Calculated properties

When niobium titanium nitride (Nb2TiN3) [I4/mmm] (constrained to the Hf2TiN3 lattice) is calculated with DFT-PBE, the density of states within about 0.2 eV of the Fermi energy is 0.505 states/eV per atom.
We ran revPBE on WVSiN [Pmm2] (remark: doubtful) and found that its density of states within about 0.2 eV of the Fermi energy is 0.598 states/eV per atom and its mean Fermi speed is 2.646 10⁵ m/s.
We ran PBE+D3(BJ) on Sn2Si3 [Imm2] (+1.5% shear strain between [100] and [001]) and found that its density of states within about 0.2 eV of the Fermi energy is 0.063 states/eV per atom.
We ran rev-vdW-DF2 on lead tin sulfide (PbSnS3) [R3m] (biaxial ε∥ = +1.6%, (0001) plane) (remark: doubtful: the average over energy may be far from the value at the Fermi level itself, and can even change the other way) and found that its density of states within about 0.2 eV of the Fermi energy is 0.172 states/eV per atom.
When AlAg intermetallic [C2/m] is calculated with PBE+D4, the density of states within about 0.2 eV of the Fermi energy is 0.359 states/eV per atom and the mean Fermi speed is 9.364 10⁵ m/s.
When silver arsenide (AgAs3) [Pm-3m] is calculated with DFT-PBEsol, the density of states within about 0.2 eV of the Fermi energy is 0.629 states/eV per atom.
We ran DFT (LDA) on In [Pm-3m] and found that its density of states within about 0.2 eV of the Fermi energy is 0.513 states/eV per atom, its mean Fermi speed is 13.72 10⁵ m/s, its elastic constant C11 is 108.2 GPa, its elastic constant C12 is 14.10 GPa and its elastic constant C44 is -5.11 GPa.
When Mg6AuSb [Amm2] is calculated with DFT (LDA) (remark: doubtful), the density of states within about 0.2 eV of the Fermi energy is 0.331 states/eV per atom.
When LaNbC2 [P4/mmm] (on the lattice of ScNbC2) is calculated with DFT (r2SCAN), the density of states within about 0.2 eV of the Fermi energy is 0.250 states/eV per atom and the mean Fermi speed is 5.414 10⁵ m/s.
We ran DFT (r2SCAN) on InAl4 [R-3m] and found that its density of states within about 0.2 eV of the Fermi energy is 0.409 states/eV per atom.
We ran DFT (r2SCAN) on WRh intermetallic [Pm-3m] (remark: doubtful: the cell isn't fully relaxed) and found that its density of states within about 0.2 eV of the Fermi energy is 0.533 states/eV per atom and its mean Fermi speed is 8.547 10⁵ m/s.
We ran DFT (r2SCAN) on MoAl3 [I4/mmm] (-0.8% uniaxial strain along [110]) and found that its density of states within about 0.2 eV of the Fermi energy is 0.647 states/eV per atom, its mean Fermi speed is 3.783 10⁵ m/s, its ΔE vs. the undeformed cell is 0.992 meV/atom and its σ (uniaxial, tension positive) is -2.545 GPa.
We ran DFT (r2SCAN) on L12 AuCu3 [Pm-3m] (at 4 GPa) and found that its density of states within about 0.2 eV of the Fermi energy is 0.244 states/eV per atom.
We ran DFT (LDA) on In2GaAs2Sb [P3m1] and found that its density of states within about 0.2 eV of the Fermi energy is 0.065 states/eV per atom.
When Fe2Pt3PdNi2 intermetallic [Pmm2] is calculated with DFT-PBEsol, the density of states within about 0.2 eV of the Fermi energy is 0.919 states/eV per atom, the spin polarization ratio near the Fermi energy is -52.55 % and the highest spin moment of any atom is 3.096 μ_B.
When titanium platinum sulfide (TiPtS4) [P-3m1] is calculated with LDA+SOC, the density of states within about 0.2 eV of the Fermi energy is 0.232 states/eV per atom.
We ran WC on ordered Ba0.5Sr0.5GeO3 [P4/mmm] (remark: doubtful) and found that its density of states within about 0.2 eV of the Fermi energy is 0.047 states/eV per atom.
When Hf2CN [C2/m] (on the lattice of Nb2CN) is calculated with vdW-DF-cx, the density of states within about 0.2 eV of the Fermi energy is 0.213 states/eV per atom.
We ran DFT (LDA) on gold vanadium oxide (AuVO2) [R-3m] and found that its density of states within about 0.2 eV of the Fermi energy is 0.483 states/eV per atom, its mean Fermi speed is 2.865 10⁵ m/s, its spin polarization ratio near the Fermi energy is 56.15 % and its highest spin moment of any atom is 0.852 μ_B.
We ran DFT (r2SCAN) on hafnium niobium titanium silicide (HfNbTi2Si4) [Pmmm] (at a pressure of 7.5 GPa) and found that its density of states within about 0.2 eV of the Fermi energy is 0.480 states/eV per atom.
We ran LAK on InGa2AsSb2 [P3m1] (under +0.75% shear between [0001] and [1-100]) and found that its density of states within about 0.2 eV of the Fermi energy is 0.044 states/eV per atom.
When silver telluride (Ag2Te) [Cmce] is calculated with DFT-PBEsol, the density of states within about 0.2 eV of the Fermi energy is 0.108 states/eV per atom, the Hill-averaged shear modulus GH is 11.37 GPa, the VRH Young's modulus is 32.32 GPa, the relative energy vs. the P21/c polymorph is 61.57 meV/atom, the Poisson's ratio (Hill) is 0.421 and the longitudinal sound velocity vl (polycrystalline) is 3.157 km s⁻¹.
We ran DFT (r2SCAN) on OsNBr [P-6m2] and found that its density of states within about 0.2 eV of the Fermi energy is 0.808 states/eV per atom.
When ordered MnGeSe1.5Te0.5 [Pm] (-2.4% uniaxial strain parallel to [100]) is calculated with SCAN, the density of states within about 0.2 eV of the Fermi energy is 0.081 states/eV per atom, the spin polarization ratio near the Fermi energy is 37.91 % and the highest spin moment of any atom is 4.367 μ_B.